GGA-PBEsol predicts that Y4Pt3Ga (Pmm2) (+2% biaxial strain in the (001) plane, other dimensions held) has a density of states within about 0.2 eV of the Fermi level of 0.669 states/eV per atom, an energy relative to the unstrained cell of 11.04 meV/atom and a mean in-plane stress, positive in tension of 3.878 GPa.

HSE predicts that Cu3Au-type Cu3Pt (+2% (110) biaxial strain, out-of-plane dimension fixed) has a density of states within about 0.2 eV of the Fermi level of 0.246 states/eV per atom, an energy relative to the unstrained cell of 11.22 meV/atom and a mean in-plane stress, positive in tension of 6.619 GPa.

GGA-PBEsol gives hexagonal InV3 (P63/mmc, #194) (remark: doubtful: the average over energy may be far from the value at the Fermi level itself, and can even change the other way) a density of states within about 0.2 eV of the Fermi level of 1.531 states/eV per atom.

WC gives BaZn2Bi2 (I4/mmm) (+0.5% uniaxial strain along [110]) a density of states within about 0.2 eV of the Fermi level of 0.270 states/eV per atom.

r²SCAN gives tetragonal Cu2AgI4 (P-42m, #111) a density of states within about 0.2 eV of the Fermi level of 0.772 states/eV per atom.

LDA predicts that Ag3Sn4 (P-3m1) (remark: doubtful: the average over energy may be far from the value at the Fermi level itself, and can even change the other way) has a density of states within about 0.2 eV of the Fermi level of 0.410 states/eV per atom.

GGA-PBEsol gives tetragonal PdMoTiHf (P4mm, #99) (+3.6% (001) biaxial strain, out-of-plane dimension fixed) a density of states within about 0.2 eV of the Fermi level of 0.721 states/eV per atom, a mean Fermi velocity of 3.599 10⁵ m/s, an energy relative to the unstrained cell of 48.74 meV/atom and a mean in-plane stress, positive in tension of 12.48 GPa.

r²SCAN predicts that hexagonal SnZr4C2Sb (P-6m2, #187) (P = 3 GPa) has a density of states within about 0.2 eV of the Fermi level of 0.460 states/eV per atom.

GGA-PBEsol predicts that Cu2NiSn (P4/mmm) (-1.5% uniaxial strain along [110]) has a density of states within about 0.2 eV of the Fermi level of 0.430 states/eV per atom, a mean Fermi velocity of 7.182 10⁵ m/s, an energy relative to the unstrained cell of 1.621 meV/atom and a uniaxial stress, positive in tension of -2.810 GPa.

GGA-PBEsol gives hexagonal RuSc6S2 (P-62m, #189) a density of states within about 0.2 eV of the Fermi level of 0.919 states/eV per atom.

r²SCAN predicts that orthorhombic CuSbTe (Pmn21, #31) has a density of states within about 0.2 eV of the Fermi level of 0.363 states/eV per atom.

BEEF-vdW gives orthorhombic Ti2Te (Cmcm, #63) a density of states within about 0.2 eV of the Fermi level of 0.839 states/eV per atom.

HISS predicts that Rh5Pd (P-3m1) has a density of states within about 0.2 eV of the Fermi level of 0.798 states/eV per atom.

r²SCAN predicts that orthorhombic Ba3SiBr2 (Immm, #71) (using the Ba3SiCl2 cell parameters) has a density of states within about 0.2 eV of the Fermi level of 0.298 states/eV per atom.

r2SCAN+SOC predicts that AuSn4Sb (R-3m) has a density of states within about 0.2 eV of the Fermi level of 0.420 states/eV per atom.

GGA-PBEsol gives SiPd2 (I4/mmm) (+1.12% shear strain between [100] and [001]) a density of states within about 0.2 eV of the Fermi level of 0.351 states/eV per atom, an energy relative to the unstrained cell of 0.387 meV/atom and a shear stress of 0.798 GPa.